Simulation summary

Crystal	Symmetry	System	Theory	Remark	⁶³Cu anisotropic hyperfine constant b (A∥ = a + 2b) [MHz]
monoclinic HfO2	P2_1/c	Y_Hf-Cu_i pair, charge +1, spin 1/2, about C1 symmetry, nucleus: Cu with 4 O at 1.90 to 1.92 Å and 2 Hf at 2.55 Å, part of the defect and with the most spin	DD-PBE0 on HSE06 geometries	transition-metal guests' couplings missed their lab check; the orbital term is left out, and may be large	-250